Computed values

Compound, Symmetry, Case, Functional, Remark, Computed band gap [eV], lab value
orthorhombic CdTh3As2, Cmcm, -, r2SCAN+rVV10, -, 0.00, -
GeBO2, C2, -, HSE06, -, 0.65, -
Ca2SnS4, P21/m, -, r2SCAN+rVV10, -, 1.81, Ca2SnS4 (orthorhombic): band gap 2.32 eV
ilmenite magnesium metastannate, -, -, DD-RSH-CAM with spin-orbit coupling, -, 6.13, "MgSnO3 (phase not stated): optical gap 3.38 eV (film, direct allowed, spray-deposited from 1:1 Mg:Sn solution, annealed at 500 C, Tauc plot)"
Sr5Bi6NiO12Br6, Amm2, -, DD-RSH-CAM with spin-orbit coupling, -, 4.59, -
cubic Pt6RuY4Ge6, Im-3m, -, r2SCAN, -, 0.00, -
trigonal Au4RbCs3, P-3m1, -, HSE06, -, 2.45, -
tetragonal VBO4, I41/amd, -, r2SCAN, -, 1.34, -
tetragonal dilithium tetraborate, I41cd, start: r²SCAN, GW (G0W0 from r2SCAN), -, 9.42, optical gap 7.3 eV (absorption edge)
Ba2MnAlN3, P-1, -, r2SCAN, -, 0.70, -
orthorhombic Mn5Nb2Ti3, Cmcm, -, r2SCAN, -, 0.00, -
MnGe2O4(AsO4), P1, -, HSE06, -, 4.04, -
monoclinic Te2S, Cm, -, r2SCAN+rVV10, -, 0.51, -
tetragonal AgMg2P2O8, I4cm, -, HSE06, -, 2.33, -
monoclinic Be2BO4H, C2, -, r2SCAN+rVV10, -, 5.93, -
ZrNiCu2, Pm, -, r2SCAN, -, 0.00, -
Ge3N4, Pmn21, -, r2SCAN, -, 2.34, -
LiAl(SO3)2·10H2O, P1, -, HSE06, -, 6.61, -
hexagonal tungsten dinitride, P63/mmc, -, r2SCAN, -, 0.00, -
tetragonal zirconium oxide, -, -, r2SCAN+rVV10, -, 4.59, band gap 5.8 eV (tetragonal)
BeGa2Te2, I41/amd, -, r2SCAN+rVV10, -, 0.48, -
NaMn6O8(PO4), I41/acd, -, HSE06, -, 2.48, -
monoclinic Co3NiS4, C2/m, -, r2SCAN+rVV10, -, 0.00, -
HfTi2Cr3Ge3, Pnma, -, r2SCAN, -, 0.00, -
orthorhombic MnRuO7S, Cmc21, -, r2SCAN+U+rVV10, -, 1.29, -
triclinic WZrBaN4, P-1, -, r2SCAN, -, 2.41, -
Ta3B, P42/n, -, r2SCAN, -, 0.00, -
Bi2CoO5, P1, no spin, r2SCAN+U+rVV10, -, 0.93, -
orthorhombic ferric selenide, Pmmn, -, r2SCAN+rVV10, -, 0.55, -
orthorhombic SnBa3O5, Pnma, nonmagnetic calculation, r2SCAN, -, 3.10, -
monoclinic Nb4Si, C2/m, -, r2SCAN, -, 0.00, -
orthorhombic CrSmS3, Pnma, -, HSE06, 4f levels left out, 1.06, -